We ran transition-state theory on r²SCAN+rVV10 on the reaction MoCl5 → MoCl4(CH3)* + Cl* (in which the surface's Si-C bond parts, with what it took from the surface in brackets) on amorphous SiO2 slab bearing 4.1 surface Si-CH3 groups per nm² (A = 1.45 nm², P = 10 Pa) (remark: this method missed its lab check on sticking probabilities; may include the release of crowding strain; one patch of a glass that a learned potential made; the slab may have a lower form) and found that its log10 of the site-normalised net rate (s⁻¹) at 150 °C, parallel reactions not considered is -21.6, its log10 of the site-normalised net rate (s⁻¹) at 250 °C, parallel reactions not considered is -17.7, its log10 of the site-normalised net rate (s⁻¹) at 350 °C, parallel reactions not considered is -15.1 and its log10 of the site-normalised net rate (s⁻¹) at 450 °C, parallel reactions not considered is -13.2.